Simulation summary

Formula & Symmetry & Functional & Result \\
\hline
Y3Mg3RhCuAl & P-6 & r2SCAN & yttrium 4d occupation number per atom 2.3; centroid of the occupied Y 4d PDOS (E$_F$ = 0) -1.76 eV; rhodium 4d occupation number per atom 8.5; centroid of the occupied Rh 4d PDOS (E$_F$ = 0) -2.45 eV; copper 3d occupation number per atom 9.8; centroid of the occupied Cu 3d PDOS (E$_F$ = 0) -3.13 eV \\
Sc$_4$Ir$_7$Ga$_6$ & Im$\bar{3}$m, no. 229 & r2SCAN & scandium 3d occupation number per atom 1.8; centroid of the occupied Sc 3d PDOS (E$_F$ = 0) -2.51 eV; iridium 5d occupation number per atom 8.0; centroid of the occupied Ir 5d PDOS (E$_F$ = 0) -2.74 eV; gallium 4s occupation number per atom 1.2; centroid of the occupied Ga 4s PDOS (E$_F$ = 0) -6.89 eV \\
Zn$_2$AsAt & I$\bar{4}$2d, no. 122 & r2SCAN+rVV10 & zinc 3d occupation number per atom 10; occupied Zn 3d band center relative to the valence band maximum -6.71 eV; arsenic 4s occupation number per atom 1.8; occupied As 4s band center relative to the valence band maximum -10.48 eV; arsenic 4p occupation number per atom 4.6; occupied As 4p band center relative to the valence band maximum -2.04 eV \\
C$_{20}$H$_{28}$CoN$_4$O$_{12}$ & P$\bar{1}$, no. 2 & r2SCAN+rVV10 & carbon 2p occupation number per atom 2.5; occupied C 2p band center relative to the valence band maximum -5.77 eV; oxygen 2p occupation number per atom 4.9; occupied O 2p band center relative to the valence band maximum -4.64 eV \\
Cl$_{4}$I$_{2}$K$_{2}$U & No. 12 & r2SCAN+U & potassium 3p occupation number per atom 6.0; occupied K 3p band center relative to the valence band maximum -12.99 eV; uranium 6d occupation number per atom 2.3; uranium 5f occupation number per atom 2.8; occupied U 5f band center relative to the valence band maximum -0.93 eV; iodine 5p occupation number per atom 5.4 \\
CaPd2Si3 & C2/m & r2SCAN & palladium 4d occupation number per atom 9.3; centroid of the occupied Pd 4d PDOS (E$_F$ = 0) -4.35 eV; silicon 3p occupation number per atom 3.0; centroid of the occupied Si 3p PDOS (E$_F$ = 0) -4.00 eV \\
CoNiSb & P4/nmm, no. 129 & r2SCAN & nickel 3d occupation number per atom 8.9; centroid of the occupied Ni 3d PDOS (E$_F$ = 0) -2.03 eV; cobalt 3d occupation number per atom 7.8; centroid of the occupied Co 3d PDOS (E$_F$ = 0) -2.34 eV; antimony 5s occupation number per atom 1.7; centroid of the occupied Sb 5s PDOS (E$_F$ = 0) -10.04 eV \\
Y2Ni2Ga7Ge & I4mm & r2SCAN & gallium 4p occupation number per atom 2.1; centroid of the occupied Ga 4p PDOS (E$_F$ = 0) -3.76 eV; germanium 4s occupation number per atom 1.4; centroid of the occupied Ge 4s PDOS (E$_F$ = 0) -8.39 eV; germanium 4p occupation number per atom 2.6; centroid of the occupied Ge 4p PDOS (E$_F$ = 0) -3.08 eV \\
Au4InSn5 & Immm & r2SCAN & gold 5d occupation number per atom 9.6; centroid of the occupied Au 5d PDOS (E$_F$ = 0) -5.16 eV; indium 5s occupation number per atom 1.6; centroid of the occupied In 5s PDOS (E$_F$ = 0) -4.92 eV; indium 5p occupation number per atom 1.6; centroid of the occupied In 5p PDOS (E$_F$ = 0) -3.62 eV \\
La$_3$PdGa$_5$O$_{14}$ & P321, no. 150 & r2SCAN & lanthanum 5d occupation number per atom 1.0; occupied La 5d band center relative to the valence band maximum -2.69 eV; lanthanum 4f occupation number per atom 0.2; occupied La 4f band center relative to the valence band maximum -1.89 eV; palladium 4d occupation number per atom 7.9; occupied Pd 4d band center relative to the valence band maximum -3.31 eV \\
HfZrTiNi3PdAs4 & Pm & r2SCAN & hafnium 5d occupation number per atom 3.1; centroid of the occupied Hf 5d PDOS (E$_F$ = 0) -3.30 eV; zirconium 4d occupation number per atom 3.2; centroid of the occupied Zr 4d PDOS (E$_F$ = 0) -3.08 eV; titanium 3d occupation number per atom 3.0; centroid of the occupied Ti 3d PDOS (E$_F$ = 0) -2.27 eV \\
Zr8VSn2 & Immm & r2SCAN & zirconium 4d occupation number per atom 3.1; centroid of the occupied Zr 4d PDOS (E$_F$ = 0) -1.45 eV; vanadium 3d occupation number per atom 3.9; centroid of the occupied V 3d PDOS (E$_F$ = 0) -1.46 eV; tin 5s occupation number per atom 1.3; centroid of the occupied Sn 5s PDOS (E$_F$ = 0) -8.06 eV \\
Ag4AuZn4 & I4/mmm & r2SCAN & silver 4d occupation number per atom 9.9; centroid of the occupied Ag 4d PDOS (E$_F$ = 0) -5.21 eV; gold 5d occupation number per atom 9.8; centroid of the occupied Au 5d PDOS (E$_F$ = 0) -4.77 eV; zinc 3d occupation number per atom 10; centroid of the occupied Zn 3d PDOS (E$_F$ = 0) -7.78 eV \\
InZr$_4$S$_8$ & R$\bar{3}$m, no. 166 & r2SCAN+rVV10 & indium 5s occupation number per atom 1.7; centroid of the occupied In 5s PDOS (E$_F$ = 0) -3.66 eV; indium 5p occupation number per atom 1.0; zirconium 4d occupation number per atom 2.7; sulfur 3p occupation number per atom 4.6; centroid of the occupied S 3p PDOS (E$_F$ = 0) -3.92 eV \\
Ba3LaNb2O9 & P-3m1 & r2SCAN & niobium 4d occupation number per atom 2.7; centroid of the occupied Nb 4d PDOS (E$_F$ = 0) -6.19 eV; oxygen 2p occupation number per atom 5.0; centroid of the occupied O 2p PDOS (E$_F$ = 0) -5.21 eV \\
Dy$_5$Ni$_2$Sb & I4/mcm, no. 140 & r2SCAN & antimony 5p occupation number per atom 3.8; centroid of the occupied Sb 5p PDOS (E$_F$ = 0) -3.17 eV \\